Calculated properties

* Zr$_2$FeZn in P4/mmm, No. 123: DFT (r2SCAN) optical reflectivity R at 450 nm 51 %, optical reflectivity R at 550 nm 51 %, optical reflectivity R at 633 nm 49 %, optical reflectivity R at 650 nm 49 %
* Ho$_2$ReC$_2$ in Pnma, No. 62: DFT (r2SCAN) optical reflectivity R at 450 nm 43 %, optical reflectivity R at 550 nm 42 %, optical reflectivity R at 633 nm 43 %, optical reflectivity R at 650 nm 43 %
* Ba$_2$Ag$_5$In$_5$ in Pmmm, No. 47: DFT (r2SCAN) optical reflectivity R at 450 nm 61 %, optical reflectivity R at 550 nm 67 %, optical reflectivity R at 633 nm 66 %, optical reflectivity R at 650 nm 65 %
* SrAg$_2$Au$_{10}$ in Fmmm, No. 69: DFT (r2SCAN) optical reflectivity R at 450 nm 47 %, optical reflectivity R at 550 nm 66 %, optical reflectivity R at 633 nm 74 %, optical reflectivity R at 650 nm 75 %
* Sc$_6$As$_2$Se$_3$S in C2/m, No. 12: DFT (r2SCAN) optical reflectivity R at 450 nm 27 %, optical reflectivity R at 550 nm 22 %, optical reflectivity R at 633 nm 21 %, optical reflectivity R at 650 nm 21 %
* Cu$_2$AgAu$_6$ in C2/m, No. 12: DFT (r2SCAN) optical reflectivity R at 450 nm 47 %, optical reflectivity R at 550 nm 61 %, optical reflectivity R at 633 nm 75 %, optical reflectivity R at 650 nm 79 %
* LaSc2Ge4 in Immm: DFT (r2SCAN) optical reflectivity R at 450 nm 46 %, optical reflectivity R at 550 nm 42 %, optical reflectivity R at 633 nm 48 %, optical reflectivity R at 650 nm 48 %
* Pd$_7$SnSi$_2$ in I4/mmm, No. 139: DFT (r2SCAN) optical reflectivity R at 450 nm 54 %, optical reflectivity R at 550 nm 56 %, optical reflectivity R at 633 nm 58 %, optical reflectivity R at 650 nm 58 %
* lithium-intercalated graphite (LiC$_6$): DFT (r2SCAN) optical reflectivity R at 450 nm 24 %, optical reflectivity R at 550 nm 62 %, optical reflectivity R at 633 nm 63 %, optical reflectivity R at 650 nm 63 %
* NpNiSi$_3$ in I4mm, No. 107: DFT (r2SCAN) optical reflectivity R at 450 nm 53 %, optical reflectivity R at 550 nm 53 %, optical reflectivity R at 633 nm 54 %, optical reflectivity R at 650 nm 53 %
* Y$_4$MgAl$_{12}$ in Im$\bar{3}$m, No. 229: DFT (r2SCAN) optical reflectivity R at 450 nm 67 %, optical reflectivity R at 550 nm 66 %, optical reflectivity R at 633 nm 64 %, optical reflectivity R at 650 nm 64 %
* SrNi2GeP in I4mm: DFT (r2SCAN) optical reflectivity R at 450 nm 33 %, optical reflectivity R at 550 nm 50 %, optical reflectivity R at 633 nm 58 %, optical reflectivity R at 650 nm 58 %
* Zr$_2$V$_2$C$_3$ in C2/m, No. 12: DFT (r2SCAN) optical reflectivity R at 450 nm 45 %, optical reflectivity R at 550 nm 50 %, optical reflectivity R at 633 nm 49 %, optical reflectivity R at 650 nm 49 %
* CuGa4 in Cmmm: DFT (r2SCAN) optical reflectivity R at 450 nm 81 %, optical reflectivity R at 550 nm 79 %, optical reflectivity R at 633 nm 78 %, optical reflectivity R at 650 nm 77 %
* Ta$_4$Nb$_3$Fe in P4/mmm, No. 123: DFT (r2SCAN) optical reflectivity R at 450 nm 51 %, optical reflectivity R at 550 nm 55 %, optical reflectivity R at 633 nm 61 %, optical reflectivity R at 650 nm 62 %
* Sc3Zr3RhTe2 in P-62m: DFT (r2SCAN) optical reflectivity R at 450 nm 43 %, optical reflectivity R at 550 nm 51 %, optical reflectivity R at 633 nm 52 %, optical reflectivity R at 650 nm 52 %
* Sc$_2$Ir$_3$Ge in R$\bar{3}$m, No. 166: DFT (r2SCAN) optical reflectivity R at 450 nm 54 %, optical reflectivity R at 550 nm 59 %, optical reflectivity R at 633 nm 58 %, optical reflectivity R at 650 nm 60 %
* Ca$_3$Pt$_7$B$_2$ in R$\bar{3}$m, No. 166: DFT (r2SCAN) optical reflectivity R at 450 nm 51 %, optical reflectivity R at 550 nm 60 %, optical reflectivity R at 633 nm 63 %, optical reflectivity R at 650 nm 64 %
* ScIrAl in P-62m: DFT (r2SCAN) optical reflectivity R at 450 nm 54 %, optical reflectivity R at 550 nm 51 %, optical reflectivity R at 633 nm 53 %, optical reflectivity R at 650 nm 53 %
* La2InBi in Cmcm: r2SCAN+rVV10 optical reflectivity R at 450 nm 42 %, optical reflectivity R at 550 nm 41 %, optical reflectivity R at 633 nm 43 %, optical reflectivity R at 650 nm 43 %
* Zr$_7$Ru$_3$ in P6$_3$mc, No. 186: DFT (r2SCAN) optical reflectivity R at 450 nm 59 %, optical reflectivity R at 550 nm 61 %, optical reflectivity R at 633 nm 60 %, optical reflectivity R at 650 nm 60 %
* BaNi4Si12 in Im-3: DFT (r2SCAN) optical reflectivity R at 450 nm 61 %, optical reflectivity R at 550 nm 56 %, optical reflectivity R at 633 nm 60 %, optical reflectivity R at 650 nm 59 %
* Zr$_4$IrC$_2$ in Cmcm, No. 63: DFT (r2SCAN) optical reflectivity R at 450 nm 42 %, optical reflectivity R at 550 nm 46 %, optical reflectivity R at 633 nm 50 %, optical reflectivity R at 650 nm 51 %
* Fe$_3$Rh$_4$Zn in R$\bar{3}$m, No. 166: DFT (r2SCAN) optical reflectivity R at 450 nm 62 %, optical reflectivity R at 550 nm 59 %, optical reflectivity R at 633 nm 58 %, optical reflectivity R at 650 nm 59 %